First-principles data

RPBE run on Co/Cu(100) (single adatom, 3% biaxial tensile strain) (remark: not checked against measurements) finished: hopping barrier along the easiest diffusion direction = 0.633 eV, energy barrier for the exchange mechanism with a surface atom = 0.426 eV
rev-vdW-DF2 run on single Ru adatom on Mo(110)-(2×1)-O with 0.5 ML of O in threefold hollow sites (remark: the same calculation in r2SCAN+rVV10 missed its lab check on barriers; the adatom is metastable, as it's lower once it enters or rearranges the surface; it may sink or react before it hops) finished: hopping barrier along the easiest diffusion direction = 0.942 eV, adatom migration barrier for hopping in the second most favorable direction = 1.231 eV
RPBE run on a single Ru adatom on Co(0001) with Ni in a quarter of its top layer (remark: not checked against measurements; the added element's arrangement is assumed) finished: hopping barrier along the easiest diffusion direction = 0.241 eV
GGA-PBEsol run on lone Mo adatom on the Cr-alloyed Ru(0001) surface, with Cr in 25% of top-layer sites (remark: not checked against measurements; the added element's arrangement is assumed) finished: hopping barrier along the easiest diffusion direction = 0.705 eV
r2SCAN+rVV10 run on Rh self-adatom on Rh(111) with 25 at.% Bi in the outermost layer (remark: not checked against measurements; the slab's magnetism may be an artefact; the added element's arrangement is assumed) finished: hopping barrier along the easiest diffusion direction = 0.562 eV, energy barrier for the exchange mechanism with a surface atom = 0.604 eV
RPBE run on single Ag atom adsorbed on Al(111) (remark: the same calculation in r2SCAN+rVV10 missed its lab check on barriers) finished: hopping barrier along the easiest diffusion direction = 0.075 eV
HSE06//r2SCAN+rVV10 run on individual C atom on an uncovered MgO(100) substrate (remark: the same calculation in r2SCAN+rVV10 missed its lab check on barriers; assumes that the spin changes freely along the path) finished: hopping barrier along the easiest diffusion direction = 1.479 eV
RPBE run on isolated Ru adatom on W(110) under 3% biaxial compressive strain (remark: not checked against measurements) finished: hopping barrier along the easiest diffusion direction = 0.843 eV